binary-encounter-Bethe (BEB) theory on G0W0 levels//ωB97X-D3(BJ) run on gaseous InMe2(tBu), name: (tert-butyl)dimethylindium (remark: not checked against measurements) finished: Maxwellian electron-impact ionization rate coefficient at Te = 2 eV = 7.7e-16 m³/s, Maxwellian electron-impact ionization rate coefficient at Te = 3 eV = 5.5e-15 m³/s, Maxwellian electron-impact ionization rate coefficient at Te = 5 eV = 3.4e-14 m³/s, Maxwellian electron-impact ionization rate coefficient at Te = 10 eV = 1.7e-13 m³/s
binary-encounter-Bethe (BEB) theory on G0W0 levels//ωB97X-D3(BJ) run on gaseous InHCl, name: chlorohydridoindium (remark: not checked against measurements) finished: Maxwellian electron-impact ionization rate coefficient at Te = 2 eV = 3.7e-16 m³/s, Maxwellian electron-impact ionization rate coefficient at Te = 3 eV = 2.6e-15 m³/s, Maxwellian electron-impact ionization rate coefficient at Te = 5 eV = 1.5e-14 m³/s, Maxwellian electron-impact ionization rate coefficient at Te = 10 eV = 6.9e-14 m³/s
binary-encounter-Bethe (BEB) theory on G0W0 levels//ωB97X-D3(BJ) run on gaseous SiH(OMe)3, name: trimethoxysilane (remark: not checked against measurements) finished: Maxwellian electron-impact ionization rate coefficient at Te = 2 eV = 2.2e-16 m³/s, Maxwellian electron-impact ionization rate coefficient at Te = 3 eV = 2.3e-15 m³/s, Maxwellian electron-impact ionization rate coefficient at Te = 5 eV = 1.8e-14 m³/s, Maxwellian electron-impact ionization rate coefficient at Te = 10 eV = 1e-13 m³/s
binary-encounter-Bethe (BEB) theory on Hartree-Fock orbitals with an ωB97M-V threshold run on gaseous MoF5(hmds), name: (bis(trimethylsilyl)amido)pentafluoromolybdenum (remark: not checked against measurements) finished: Maxwellian electron-impact ionization rate coefficient at Te = 2 eV = 2.4e-16 m³/s, Maxwellian electron-impact ionization rate coefficient at Te = 3 eV = 2.7e-15 m³/s, Maxwellian electron-impact ionization rate coefficient at Te = 5 eV = 2.4e-14 m³/s, Maxwellian electron-impact ionization rate coefficient at Te = 10 eV = 1.6e-13 m³/s
binary-encounter-Bethe (BEB) theory on G0W0 levels//ωB97X-D3(BJ) run on gaseous SiF(SH), name: fluoro(sulfanyl)silicon (remark: not checked against measurements) finished: Maxwellian electron-impact ionization rate coefficient at Te = 2 eV = 2.8e-16 m³/s, Maxwellian electron-impact ionization rate coefficient at Te = 3 eV = 2.1e-15 m³/s, Maxwellian electron-impact ionization rate coefficient at Te = 5 eV = 1.3e-14 m³/s, Maxwellian electron-impact ionization rate coefficient at Te = 10 eV = 6.3e-14 m³/s
binary-encounter-Bethe (BEB) theory on G0W0 levels//ωB97X-D3(BJ) run on gaseous WSCl2, name: dichlorosulfidotungsten (remark: not checked against measurements; a ground state's spin is unsure) finished: Maxwellian electron-impact ionization rate coefficient at Te = 2 eV = 4.9e-16 m³/s, Maxwellian electron-impact ionization rate coefficient at Te = 3 eV = 4e-15 m³/s, Maxwellian electron-impact ionization rate coefficient at Te = 5 eV = 2.5e-14 m³/s, Maxwellian electron-impact ionization rate coefficient at Te = 10 eV = 1.2e-13 m³/s
binary-encounter-Bethe (BEB) theory on G0W0 levels//ωB97X-D3(BJ) run on gaseous SiMe2(OSiMe3)2, name: octamethyltrisiloxane (remark: not checked against measurements) finished: Maxwellian electron-impact ionization rate coefficient at Te = 2 eV = 6.4e-16 m³/s, Maxwellian electron-impact ionization rate coefficient at Te = 3 eV = 6.2e-15 m³/s, Maxwellian electron-impact ionization rate coefficient at Te = 5 eV = 4.6e-14 m³/s, Maxwellian electron-impact ionization rate coefficient at Te = 10 eV = 2.6e-13 m³/s
binary-encounter-Bethe (BEB) theory on G0W0 levels//ωB97X-D3(BJ) run on gaseous RuO2(OH), name: hydroxodioxoruthenium (remark: not checked against measurements) finished: Maxwellian electron-impact ionization rate coefficient at Te = 2 eV = 1.5e-16 m³/s, Maxwellian electron-impact ionization rate coefficient at Te = 3 eV = 1.4e-15 m³/s, Maxwellian electron-impact ionization rate coefficient at Te = 5 eV = 1e-14 m³/s, Maxwellian electron-impact ionization rate coefficient at Te = 10 eV = 5.9e-14 m³/s
binary-encounter-Bethe (BEB) theory on G0W0 levels//ωB97X-D3(BJ) run on gaseous CCl, name: chloromethylidyne radical (remark: not checked against measurements) finished: Maxwellian electron-impact ionization rate coefficient at Te = 2 eV = 1.3e-16 m³/s, Maxwellian electron-impact ionization rate coefficient at Te = 3 eV = 1e-15 m³/s, Maxwellian electron-impact ionization rate coefficient at Te = 5 eV = 6.6e-15 m³/s, Maxwellian electron-impact ionization rate coefficient at Te = 10 eV = 3.5e-14 m³/s
binary-encounter-Bethe (BEB) theory on G0W0 levels//ωB97X-D3(BJ) run on gaseous SiMe2(NEt2), name: (diethylamido)dimethylsilicon (remark: not checked against measurements) finished: Maxwellian electron-impact ionization rate coefficient at Te = 2 eV = 1.1e-15 m³/s, Maxwellian electron-impact ionization rate coefficient at Te = 3 eV = 6.6e-15 m³/s, Maxwellian electron-impact ionization rate coefficient at Te = 5 eV = 3.7e-14 m³/s, Maxwellian electron-impact ionization rate coefficient at Te = 10 eV = 1.8e-13 m³/s
binary-encounter-Bethe (BEB) theory on G0W0 levels//ωB97X-D3(BJ) run on gaseous PtBr(CO), name: bromo(carbonyl)platinum (remark: not checked against measurements) finished: Maxwellian electron-impact ionization rate coefficient at Te = 2 eV = 5.1e-16 m³/s, Maxwellian electron-impact ionization rate coefficient at Te = 3 eV = 3.9e-15 m³/s, Maxwellian electron-impact ionization rate coefficient at Te = 5 eV = 2.3e-14 m³/s, Maxwellian electron-impact ionization rate coefficient at Te = 10 eV = 1.1e-13 m³/s
binary-encounter-Bethe (BEB) theory on G0W0 levels//ωB97X-D3(BJ) run on gaseous IrH(CO)2, name: dicarbonylhydridoiridium (remark: not checked against measurements) finished: Maxwellian electron-impact ionization rate coefficient at Te = 2 eV = 7.1e-16 m³/s, Maxwellian electron-impact ionization rate coefficient at Te = 3 eV = 4.4e-15 m³/s, Maxwellian electron-impact ionization rate coefficient at Te = 5 eV = 2.3e-14 m³/s, Maxwellian electron-impact ionization rate coefficient at Te = 10 eV = 1e-13 m³/s
binary-encounter-Bethe (BEB) theory on G0W0 levels//ωB97X-D3(BJ) run on gaseous SnF4(thf), name: tetrafluoro(tetrahydrofuran)tin (remark: not checked against measurements) finished: Maxwellian electron-impact ionization rate coefficient at Te = 2 eV = 1e-16 m³/s, Maxwellian electron-impact ionization rate coefficient at Te = 3 eV = 1.4e-15 m³/s, Maxwellian electron-impact ionization rate coefficient at Te = 5 eV = 1.4e-14 m³/s, Maxwellian electron-impact ionization rate coefficient at Te = 10 eV = 9.6e-14 m³/s
binary-encounter-Bethe (BEB) theory on G0W0 levels//ωB97X-D3(BJ) run on gaseous TeO(OH), name: hydroxooxotellurium (remark: not checked against measurements) finished: Maxwellian electron-impact ionization rate coefficient at Te = 2 eV = 2.5e-16 m³/s, Maxwellian electron-impact ionization rate coefficient at Te = 3 eV = 1.9e-15 m³/s, Maxwellian electron-impact ionization rate coefficient at Te = 5 eV = 1.1e-14 m³/s, Maxwellian electron-impact ionization rate coefficient at Te = 10 eV = 5.7e-14 m³/s
binary-encounter-Bethe (BEB) theory on G0W0 levels//ωB97X-D3(BJ) run on gaseous ZrCpBr, name: bromo(cyclopentadienyl)zirconium (remark: not checked against measurements) finished: Maxwellian electron-impact ionization rate coefficient at Te = 2 eV = 2e-15 m³/s, Maxwellian electron-impact ionization rate coefficient at Te = 3 eV = 1e-14 m³/s, Maxwellian electron-impact ionization rate coefficient at Te = 5 eV = 4.8e-14 m³/s, Maxwellian electron-impact ionization rate coefficient at Te = 10 eV = 1.9e-13 m³/s
binary-encounter-Bethe (BEB) theory on G0W0 levels//ωB97X-D3(BJ) run on gaseous AsHBr2, name: dibromoarsine (remark: not checked against measurements) finished: Maxwellian electron-impact ionization rate coefficient at Te = 2 eV = 4.6e-16 m³/s, Maxwellian electron-impact ionization rate coefficient at Te = 3 eV = 3.7e-15 m³/s, Maxwellian electron-impact ionization rate coefficient at Te = 5 eV = 2.3e-14 m³/s, Maxwellian electron-impact ionization rate coefficient at Te = 10 eV = 1.1e-13 m³/s